ZnO(0001) (wurtzite, hydroxylated, 5.6 bridging OH/nm²), surface Zn atom (bonded to 4 O; 1.3 Å below the adsorbate-free surface's top heavy atom; Zn-O 1.95 to 2.03 Å) beside the adsorbed product of the step OH* + AcOH → OAc* + H2O, coverage 0.92 × 10¹⁴ cm⁻²
functional: PBEsol ΔSCF on r2SCAN+rVV10 geometries
remark: the slab has an unscreened polarization field; the slab's own field lowers the top's lines by roughly 0.2 eV against the substrate's; its calibration, in a metal, may not carry over; the product may have lower forms
Zn 2p3/2 BE (vs. E_vac of the adsorbate-free surface, one-point calibration to experiment): 1024.31 eV